Pd2Ag2Al (I4/mmm)
functional: r²SCAN
bulk modulus B: 135 GPa